DFT results

r²SCAN predicts that Ba3IrC4 [C2/m] has a T_vis of a 10 nm film of 44 %.
r²SCAN gives Mg2Pt [I4/mcm] a T_vis of a 10 nm film of 36 %.
r²SCAN predicts that tetragonal Sr2PdH6 [I4/mmm, No. 139] has a T_vis of a 10 nm film of 77 %.
r²SCAN predicts that orthorhombic Mg2AgN [Cmcm, No. 63] has a T_vis of a 10 nm film of 45 %.
r²SCAN gives MgB [Fmmm] a T_vis of a 10 nm film of 41 %.
r²SCAN gives hexagonal Ca2MgIr3 [P6_3/mmc, No. 194] a T_vis of a 10 nm film of 26 %.
r²SCAN+rVV10 predicts that Sr2Sb2Te [I4/mmm] has a T_vis of a 10 nm film of 64 %.
r²SCAN+U+rVV10 predicts that rhombohedral AgNiF2 [R-3m, No. 166] has a T_vis of a 10 nm film of 84 %.
r²SCAN gives rutile NbO2 a T_vis of a 10 nm film of 76 %.
r²SCAN+rVV10 gives monoclinic ThTe2Cl2 [C2/m, No. 12] a T_vis of a 10 nm film of 61 %.
r²SCAN predicts that Li6Pt2Cu [R-3m] has a T_vis of a 10 nm film of 36 %.
r²SCAN predicts that TmAlB4 [Pbam] has a T_vis of a 10 nm film of 37 %.
r²SCAN+rVV10 gives monoclinic CH5S [Cc, No. 9] a T_vis of a 10 nm film of 87 %.
r²SCAN predicts that tetragonal Li2RhH4 [I4/mmm, No. 139] has a T_vis of a 10 nm film of 55 %.
r²SCAN predicts that hexagonal CaC6 [P6_3/mmc, No. 194] has a T_vis of a 10 nm film of 64 %.
r²SCAN+rVV10 gives orthorhombic ScTe5 [Cmcm, No. 63] a T_vis of a 10 nm film of 46 %.
r²SCAN+rVV10 gives AlSnS2 [P3m1] a T_vis of a 10 nm film of 51 %.
r²SCAN+rVV10 predicts that orthorhombic Hg2SnI2 [Cmmm, No. 65] has a T_vis of a 10 nm film of 49 %.
r²SCAN predicts that hexagonal Ca2CuGe3 [P6/mmm, No. 191] has a T_vis of a 10 nm film of 36 %.
r²SCAN gives tetragonal TbS2 [P4/nmm, No. 129] a T_vis of a 10 nm film of 70 %.
r²SCAN gives SrPtN [P4/mmm] a T_vis of a 10 nm film of 53 %.
r²SCAN gives tetragonal BaAg6As2 [P4/mmm, No. 123] a T_vis of a 10 nm film of 37 %.
r²SCAN+rVV10 gives orthorhombic YSe3 [Cmcm, No. 63] a T_vis of a 10 nm film of 56 %.
r²SCAN+rVV10 predicts that tetragonal SrPdBi [I4_1md, No. 109] has a T_vis of a 10 nm film of 46 %.